| Compound | Symmetry | Functional | Remark | Formation energy per atom [eV per atom] |
|---|---|---|---|---|
| RuGaH₆ | R-3, no. 148 | DFT (LDA) | doubtful: it includes the strain energy of another functional's geometry | 0.29 |
| MnCu₂B₄ | Immm, no. 71 | DFT (LDA) | - | 0.07 |